Within r²SCAN, interstitial oxygen near the interface between amorphous Al$_2$O$_3$ and the underlying amorphous InGa$_3$Zn$_2$O$_8$ (on the amorphous InGa$_3$Zn$_2$O$_8$ side of interface 1 at 0.8 Å, 1 O + 1 Zn neighbours in the +1 state and 1 Al + 1 Ga + 1 Zn in the -2 state) (remark: one site in one model; the glass itself may hold the carrier; includes a wider rearrangement of the stack; the defect moves or rebonds away from this site; not converged with the cell's size; its depth differs with its charge; the same calculation in HSE06 missed its lab check) is found to have an ε(0/-2) − E$_{VBM}$, a-InGa$_3$Zn$_2$O$_8$ of 1.12 eV.